A Ga atom (bonded to 3 N at 1.97 to 2.02 Å; 1.9 Å from the defect's centre; 3.4 Å into the Al0.25Ga0.75N from the interface at the Ga face (0001) of Al0.25Ga0.75N) at an N vacancy (charge 0; spin moment 1 μB; 4.0 Å into the Al0.25Ga0.75N from the interface at the Ga face (0001) of Al0.25Ga0.75N) in a stack of Al2O3 on Al0.25Ga0.75N(0001) was studied in PBEsol ΔSCF on HSE06 geometries (remark: atoms' shifts narrowly missed their lab check; one small model of the interface; the glass has partly ordered), where its initial-state contribution to the Ga 2p core-level shift relative to the mean line position inside defect-free Al$_{0.25}$Ga$_{0.75}$N equals 0.25 eV and its screening part of ΔBE(Ga 2p) vs. avg. BE inside defect-free Al$_{0.25}$Ga$_{0.75}$N equals -0.52 eV.